Calculated properties

DFT-PBE run on La2YLuO6 (No. 6), -0.8% (100) biaxial strain finished: energy relative to the unstrained cell = 1.395 meV/atom, mean in-plane stress, positive in tension = -1.855 GPa
DFT-PBE run on LiFe6Ga4 (No. 166), -1.5% (0001) biaxial strain finished: density of states within about 0.4 eV of the Fermi level = 0.531 states/eV per atom, spin polarisation near the Fermi level = -34.22 %, largest spin moment on one atom = 2.081 μB
rigid-ion Morse (force field) run on cubic ZrO2 (Fm-3m) finished: energy relative to the P42/nmc structure = 0.000 meV/atom
GFN1-xTB (tight binding) run on ordered Sn0.3Si0.7 (No. 160), -1.6% (0001) biaxial strain finished: energy relative to the unstrained cell = 5.511 meV/atom, mean in-plane stress, positive in tension = -2.257 GPa
DFT-PBEsol run on CoV2RuO6 (R3), +1% biaxial strain in the (0001) plane finished: volume = 9.4 Å³ per atom
DFT-PBEsol run on TaInS2 (No. 187), +1.5% [1-100] uniaxial strain finished: density of states within about 0.2 eV of the Fermi level = 0.316 states/eV per atom, mean Fermi velocity = 5.028 10⁵ m/s, energy relative to the unstrained cell = 1.879 meV/atom, uniaxial stress, positive in tension = 2.147 GPa
DFT-PBE run on SnPbSi6 (R3m), -1.5% biaxial strain in the (0001) plane finished: volume = 23.7 Å³ per atom
HSE06@PBE run on Sr2ZrSnO6 (No. 25), with the lattice vectors of Ca2ZrSnO6 finished: calculated smallest direct gap = 4.988 eV